When LaTeO (Cmce) is calculated with LAK, the density of electronic states g(E) within roughly 0.4 eV on either side of the Fermi level is 0.147 states/eV per atom. We ran OFR2 on orthorhombic LaYScGaC (Pmm2) (superlattice with 2/2 periodicity) and found that its density of electronic states g(E) within roughly 0.4 eV on either side of the Fermi level is 0.476 states/eV per atom. We ran r2SCAN meta-GGA on A15 Cr₃Pt and found that its density of electronic states g(E) within roughly 0.4 eV on either side of the Fermi level is 1.288 states/eV per atom. When monoclinic Hf₂Ta₂InGa (P2/m) (superlattice with 1/1 periodicity) is calculated with DFT (PBEsol), the density of electronic states g(E) within roughly 0.4 eV on either side of the Fermi level is 0.684 states/eV per atom. When TiCo2Pt (P4/mmm) is calculated with WC, the density of electronic states g(E) within roughly 0.4 eV on either side of the Fermi level is 1.007 states/eV per atom and the maximum local spin moment is 0.000 Bohr magnetons. When tetragonal Hf₄ZnSn (P4/mmm) (superlattice with 1/1 periodicity) is calculated with HSEsol, the density of electronic states g(E) within roughly 0.4 eV on either side of the Fermi level is 0.440 states/eV per atom. We ran DFT (PBEsol) on rhombohedral MnAsTe₂ (R3̄m) (superlattice with 1/1 periodicity) and found that its density of electronic states g(E) within roughly 0.4 eV on either side of the Fermi level is 0.867 states/eV per atom, its degree of spin polarisation around E_F is -53.24 % and its maximum local spin moment is 3.837 Bohr magnetons. When ZrPtCuIn (P42/mmc) is calculated with optPBE-vdW, the density of electronic states g(E) within roughly 0.4 eV on either side of the Fermi level is 0.445 states/eV per atom. When α-MoB₂ (P6/mmm) is calculated with DFT (PBEsol), the density of electronic states g(E) within roughly 0.4 eV on either side of the Fermi level is 0.483 states/eV per atom. We ran r2SCAN meta-GGA on Mn2Mo2Fe (P4/n) (2 + 2 superlattice) and found that its density of electronic states g(E) within roughly 0.4 eV on either side of the Fermi level is 0.958 states/eV per atom, its degree of spin polarisation around E_F is 11.98 % and its maximum local spin moment is 2.472 Bohr magnetons. We ran BEEF-vdW on tetragonal Ti₂Co₄IrPt (P4/mmm) (superlattice with 1/1 periodicity) and found that its density of electronic states g(E) within roughly 0.4 eV on either side of the Fermi level is 1.174 states/eV per atom. We ran r2SCAN-L on Ga4AsPSb2 (C2/m) (1 + 1 superlattice) and found that its density of electronic states g(E) within roughly 0.4 eV on either side of the Fermi level is 0.428 states/eV per atom. We ran DFT-LDA on cubic NbNi₂ (Fd3̄m) and found that its density of electronic states g(E) within roughly 0.4 eV on either side of the Fermi level is 1.431 states/eV per atom. We ran HISS on monoclinic Zr₂PtCo₃Si₂Ge₂ (Pm) (superlattice with 2/2 periodicity) and found that its density of electronic states g(E) within roughly 0.4 eV on either side of the Fermi level is 0.282 states/eV per atom. We ran TM on tetragonal CrMoB (P4/mbm) (superlattice with 1/1 periodicity) and found that its density of electronic states g(E) within roughly 0.4 eV on either side of the Fermi level is 0.745 states/eV per atom. We ran DFT-LDA on Pd6CuAuIn2 (C2) (1 + 1 superlattice) and found that its density of electronic states g(E) within roughly 0.4 eV on either side of the Fermi level is 0.423 states/eV per atom. When tetragonal Ti₂ZnCdMg₄ (P4/mmm) (superlattice with 2/2 periodicity) is calculated with TASK, the density of electronic states g(E) within roughly 0.4 eV on either side of the Fermi level is 0.725 states/eV per atom. When tetragonal Pd₂Pt₂CoNi (P4mm) (superlattice with 1/1 periodicity) is calculated with OFR2, the density of electronic states g(E) within roughly 0.4 eV on either side of the Fermi level is 1.089 states/eV per atom, the degree of spin polarisation around E_F is -47.53 % and the maximum local spin moment is 2.072 Bohr magnetons. We ran r2SCAN meta-GGA on tetragonal LaCo₂BC (I4mm) and found that its density of electronic states g(E) within roughly 0.4 eV on either side of the Fermi level is 0.404 states/eV per atom. We ran TPSS on trigonal NbMoCN (P3̄m1) (superlattice with 2/2 periodicity) and found that its density of electronic states g(E) within roughly 0.4 eV on either side of the Fermi level is 0.529 states/eV per atom. When cubic ZrCd₆ (Fm3̄m) is calculated with r2SCAN-L, the density of electronic states g(E) within roughly 0.4 eV on either side of the Fermi level is 0.807 states/eV per atom. When V6GaNi (P-4m2) (2 + 2 superlattice) is calculated with DFT (PBEsol), the density of electronic states g(E) within roughly 0.4 eV on either side of the Fermi level is 1.262 states/eV per atom. When orthorhombic LaCuAuGaGe (Imm2) (superlattice with 1/1 periodicity) is calculated with HSE06 hybrid DFT, the density of electronic states g(E) within roughly 0.4 eV on either side of the Fermi level is 0.297 states/eV per atom. When orthorhombic Zr₃SiC (Cmcm) is calculated with r2SCAN meta-GGA, the density of electronic states g(E) within roughly 0.4 eV on either side of the Fermi level is 0.574 states/eV per atom. When rhombohedral Sc₄SbAsS₂ (R3̄m) (superlattice with 1/1 periodicity) is calculated with MS2, the density of electronic states g(E) within roughly 0.4 eV on either side of the Fermi level is 0.406 states/eV per atom. When trigonal HfZr₃Ti₃In (P3m1) (superlattice with 2/2 periodicity) is calculated with mBEEF, the density of electronic states g(E) within roughly 0.4 eV on either side of the Fermi level is 1.090 states/eV per atom. When Pd2AgHg (P4/mmm) is calculated with r2SCAN meta-GGA, the density of electronic states g(E) within roughly 0.4 eV on either side of the Fermi level is 0.249 states/eV per atom. When tetragonal Ca₂Co₂SnSi (P4mm) (superlattice with 1/1 periodicity) is calculated with HSE06 hybrid DFT, the density of electronic states g(E) within roughly 0.4 eV on either side of the Fermi level is 0.333 states/eV per atom. We ran r2SCAN meta-GGA on monoclinic ZrTiGaC (Pm) (superlattice with 2/2 periodicity) and found that its density of electronic states g(E) within roughly 0.4 eV on either side of the Fermi level is 0.408 states/eV per atom. When trigonal CVMo (P3̄m1) (superlattice with 4/4 periodicity) is calculated with DFT (PBEsol), the density of electronic states g(E) within roughly 0.4 eV on either side of the Fermi level is 0.562 states/eV per atom. When tetragonal Co₂PtPdCuSi (P4̄m2) (superlattice with 2/2 periodicity) is calculated with BEEF-vdW, the density of electronic states g(E) within roughly 0.4 eV on either side of the Fermi level is 1.004 states/eV per atom, the degree of spin polarisation around E_F is -65.45 % and the maximum local spin moment is 1.873 Bohr magnetons. When tetragonal Fe₂Co₄AlGa (P4/nmm) (superlattice with 2/2 periodicity) is calculated with r2SCAN meta-GGA, the density of electronic states g(E) within roughly 0.4 eV on either side of the Fermi level is 0.415 states/eV per atom, the degree of spin polarisation around E_F is -9.08 % and the maximum local spin moment is 2.914 Bohr magnetons.